At the r2SCAN shifted to the HSE06 gap with spin–orbit coupling level, Y2Te3 (P-1) shows a refractive index at long wavelengths of 2.84, an electronic permittivity of 8.04, a refractive index at 589 nm of 3.61, a birefringence at long wavelengths of 0.052, a birefringence at 589 nm of 0.154 and an onset of direct absorption at 1 per μm of 1.92 eV.
According to r2SCAN shifted to the HSE06 gap, LaAgCdAs2 (No. 156) has a refractive index at long wavelengths of 3.76, an electronic permittivity of 14.1, a refractive index at 589 nm of 5.28, a birefringence at long wavelengths of 0.074, a birefringence at 589 nm of 0.389 and an onset of direct absorption at 1 per μm of 1.15 eV.
According to r2SCAN shifted to the HSE06 gap, ZnHfTeO6 (P-31c) has a refractive index at long wavelengths of 1.98, an electronic permittivity of 3.92, a refractive index at 589 nm of 2.02, a birefringence at long wavelengths of 0.120, a birefringence at 589 nm of 0.126 and a Abbe number of 37.
At the r2SCAN+rVV10 shifted to the HSE06 gap level, CeCl6F2 (No. 2) shows a refractive index at long wavelengths of 2.04, an electronic permittivity of 4.16, a refractive index at 589 nm of 2.30, a birefringence at long wavelengths of 0.688, a birefringence at 589 nm of 0.856 and an onset of direct absorption at 1 per μm of 1.99 eV.
At the r2SCAN shifted to the HSE06 gap level, CaB4S7 (No. 31) shows a refractive index at long wavelengths of 2.44, an electronic permittivity of 5.96, a refractive index at 589 nm of 2.53, a birefringence at long wavelengths of 0.037, a birefringence at 589 nm of 0.043 and a Abbe number of 22.
According to r2SCAN shifted to the HSE06 gap, Na3La2YS6 (No. 12) has a refractive index at long wavelengths of 2.20, an electronic permittivity of 4.86, a refractive index at 589 nm of 2.31, a birefringence at long wavelengths of 0.116, a birefringence at 589 nm of 0.139 and a Abbe number of 15.
At the r2SCAN shifted to the HSE06 gap with spin–orbit coupling level, Na3BaSr2Bi3 (Amm2) shows a refractive index at long wavelengths of 3.32, an electronic permittivity of 11.0, a refractive index at 589 nm of 3.69, a birefringence at long wavelengths of 0.037, a birefringence at 589 nm of 0.398 and an onset of direct absorption at 1 per μm of 0.67 eV.
At the r2SCAN+rVV10 shifted to the HSE06 gap level, K3LaSm2S6 (No. 12) shows a refractive index at long wavelengths of 2.16, an electronic permittivity of 4.66, a refractive index at 589 nm of 2.26, a birefringence at long wavelengths of 0.115, a birefringence at 589 nm of 0.144 and a Abbe number of 14.
According to r2SCAN+rVV10 shifted to the HSE06 gap, Rb2CdGeTe4 (No. 121) has a refractive index at long wavelengths of 2.59, an electronic permittivity of 6.69, a refractive index at 589 nm of 3.05, a birefringence at long wavelengths of 0.279, a birefringence at 589 nm of 0.387 and an onset of direct absorption at 1 per μm of 1.98 eV.
At the r2SCAN shifted to the HSE06 gap level, Cs2KGa9 (I-4m2) shows a refractive index at long wavelengths of 5.00, an electronic permittivity of 25.0, a refractive index at 589 nm of 5.01, a birefringence at long wavelengths of 0.772, a birefringence at 589 nm of 1.345 and an onset of direct absorption at 1 per μm of 0.77 eV.
According to r2SCAN shifted to the HSE06 gap, Y3ScO6 (No. 36) has a refractive index at long wavelengths of 1.95, an electronic permittivity of 3.80, a refractive index at 589 nm of 1.98, a birefringence at long wavelengths of 0.043, a birefringence at 589 nm of 0.047 and a Abbe number of 43.
At the r2SCAN shifted to the HSE06 gap level, Li3Pm2YS6 (No. 12) shows a refractive index at long wavelengths of 2.33, an electronic permittivity of 5.45, a refractive index at 589 nm of 2.46, a birefringence at long wavelengths of 0.096, a birefringence at 589 nm of 0.116 and a Abbe number of 14.